Calculated properties

DFT-HSE06 predicts that monoclinic ordered Sn0.625Si0.375 [Cm] has an energy of formation of 0.1 eV/atom. DFT-r2SCAN predicts that rhombohedral ordered CSi0.25Ge0.75 [R3m] has an energy of formation of 0.8 eV/atom.